Calculated properties

Task: estimate the r2SCAN+rVV10 result for the reaction W(CO)6 → W(CO)5* + CO* (dissociative adsorption) on bare Pt(111) (1.07 nm² cell) (remark: its electronic state is in doubt).
Answer: Bader partial charge of the reacting platinum atom at the transition state 0.01 e, Bader partial charge of the reacting tungsten atom at the transition state 1.57 e and Bader partial charge of the reacting carbon atom at the transition state 1.03 e